HSE run on NbW4Mo in P3m1, (11-20) surface, 6.7 Å film (remark: doubtful: it includes the strain energy of another functional's geometry) finished: surface energy = 3.62 J/m2
HSE run on CaCl₂O₄, neutral O vacancy in a sheet, 28-atom supercell finished: theoretical widest gap near the Fermi level = 4.600 eV, theoretical gap between filled and empty levels = 4.600 eV
r²SCAN run on BaCaF₂ in R-3m, (10-10) face, d_slab = 6.3 Å (remark: doubtful) finished: work function = 2.34 eV
MS-B86bl run on Zn₃Zr in P6₃/mmc, (0001) face, d_slab = 10.8 Å (remark: doubtful: it includes the strain energy of another functional's geometry) finished: surface energy = 1.49 J/m2
GGA-PBEsol run on elpasolite CrF₆K₂Na finished: largest spin moment on one atom = 2.487 μB
HSE run on double perovskite CeIrO₆Sr₂, (010) face, d_slab = 11.7 Å finished: ionization energy = 4.81 eV
TM run on Pt5AlSn in P4/mmm finished: density of states within about 0.4 eV of the Fermi level = 0.505 states/eV per atom
r²SCAN run on Co₃Fe₃Ni in I4mm, (110) face, d_slab = 3.5 Å finished: surface energy = 2.46 J/m2
optPBE-vdW run on Mo₄Rh₅W in P4/mmm, Pd substituting for Rh (site 3 of 3), 20% Pd substitution finished: density of states within about 0.4 eV of the Fermi level = 0.744 states/eV per atom
GGA-PBEsol run on In₂Mg₉Sn in P4/mmm, Cd substituting for Mg (site 1 of 4), substitution level 1/36 finished: substitution energy = 0.13 eV
GFN1-xTB (tight binding) run on Mo₃Se₈Ti in P-6m2, neutral native Ti interstitial, 36-atom supercell (remark: doubtful: the cells may differ in a second way, such as a distortion that only some of them made, so their differences needn't come from the stated change) finished: density of states within about 0.4 eV of the Fermi level = 0.703 states/eV per atom
GGA-PBEsol run on MoTa₇ in R-3m, (11-20) face, d_slab = 9.2 Å finished: surface energy = 2.65 J/m2
r²SCAN run on CuGa₂Sc in P4/mmm, Ti substituting for Sc, substitution level 1/8 finished: lattice constant a = 3.981 Å, lattice constant c = 3.952 Å, mean distance from the doped site to its 12 nearest neighbours = 2.763 Å, change in volume per atom = -1.390 %
OFR2 run on Heusler ErPd₂Sn finished: net magnetic moment = 0.70 μB/atom
HISS run on Pb₃Zr₅ in P6₃/mcm, Ti substituting for Zr (8-fold site), substitution level 1/20 finished: density of states within about 0.4 eV of the Fermi level = 0.442 states/eV per atom
SevenNet-0 (machine-learned potential) run on FeMn₂PdTi₄ in I-4m2 finished: energy of mixing from Ti4Mn3Pd and Ti4Fe3Pd in the P4/mmm structure = -21.02 meV/atom